Calculated properties

1. P21/c monoclinic phase of Hf0.5Zr0.5O2 with Ba dopants at 6.25% of cation sites and charge-neutralizing O vacancies at 3.12% of sites, ε_xx = ε_yy = +2% referred to the polar phase's (111) plane, this phase's own lowest-energy orientation, one SQS realization, Hf15Zr15Ba2O62: DFT (PBEsol) (remark: not checked against measurements) shortest edge of the pseudocubic cell 4.969 Å, middle edge of the pseudocubic cell 5.162 Å, longest edge of the pseudocubic cell 5.340 Å